Computed values

Formula & Case & Theory & Remark & Result \\
\hline
surface reaction N$_{2}$O(ads) → NO(ads) + N(ads) on Cp-covered Ru(0001) (1.9 Cp nm⁻²) & 1.59 nm² cell & harmonic transition-state theory on optB88-vdW//rev-vdW-DF2 & the same calculation in rev-vdW-DF2 missed its lab check on clean surfaces' barriers & log10 of the forward rate constant in s⁻¹ (200 °C) 11.6; log10 of the forward rate constant in s⁻¹ (300 °C) 11.8; log10 of the forward rate constant in s⁻¹ (400 °C) 12.0; log10 of the backward rate constant in s⁻¹ (300 °C, per site at unit coverages) -5.9; log10 of the reaction probability per collision from the gas (300 °C, if the layer doesn't block it) 0.0 \\
dissociation of adsorbed N$_{2}$H$_{4}$ into 2 adsorbed NH$_{2}$ on Rh(111) at a Cp precoverage of 1.9 nm⁻² & 1.57 nm² cell & harmonic transition-state theory on rev-vdW-DF2 & this method missed its lab check on clean surfaces' barriers & log10 of the forward rate constant in s⁻¹ (200 °C) 8.7; log10 of the forward rate constant in s⁻¹ (300 °C) 9.4; log10 of the forward rate constant in s⁻¹ (400 °C) 9.8; log10 of the backward rate constant in s⁻¹ (300 °C, per site at unit coverages) -1.9 \\
dissociation of adsorbed Ir(C$_{2}$H$_{4}$)$_{2}$(acac) into adsorbed Ir(C$_{2}$H$_{4}$)$_{2}$ and adsorbed acetylacetonate on the (100) surface of Ir & acac: acetylacetonate & harmonic transition-state theory on r2SCAN+rVV10//rev-vdW-DF2 & the same calculation in rev-vdW-DF2 missed its lab check on barriers; it probably has a faster way to split; DFT didn't follow the whole path & log10 of the forward rate constant in s⁻¹ (200 °C) 10.7; log10 of the forward rate constant in s⁻¹ (300 °C) 11.2; log10 of the forward rate constant in s⁻¹ (400 °C) 11.5; log10 of the reaction probability per collision from the gas (300 °C) 0.0 \\